Simulation summary

| compound | space group | case | functional | remark | average electron effective mass [m0] |
|---|---|---|---|---|---|
| Hf2TiSnS8 | - | two-dimensional (2D) nanosheet, in-plane uniaxial ε = +0.5%, ⊥ shortest lattice translation | GGA-PBEsol | doubtful: the differences between the cells may be largely numerical noise or rounding | 0.34 |
| MgZn4O5 | R3m | - | GGA-PBE | - | 0.18 |
| ordered Ba3Si0.5Ge0.5O5 | No. 121 | - | GGA-PBEsol | - | 0.49 |
| ordered Sn0.125Si0.875C | No. 160 | shear strain of +1.2% between the [0001] and [1-100] directions | GGA-PBEsol | doubtful | 0.46 |
| Cu3TeS3Cl | No. 160 | (10-10) plane strained biaxially by -1.6% | PBE+D3(BJ) | - | 0.35 |
| CaCdHg6S8 | No. 111 | at a pressure of 4 GPa | GGA-PBE | - | 0.06 |
| InGaN2 | P3m1 | - | PW91 | - | 0.06 |
| InS | - | two-dimensional (2D) nanosheet, in-plane uniaxial ε = +0.8%, ⊥ shortest lattice translation | DFT-LDA | - | 0.22 |